Simulation summary

With AM05, we obtain for SrPt3Ag2 (space group #191) a formation energy per atom of -0.36 eV per atom.
Calculations on BeAg2GeTe3Se (space group #1) (+3% biaxial strain in (001), no Poisson relaxation) with PBEsol yield a calculated minimum direct band gap of 0.238 eV.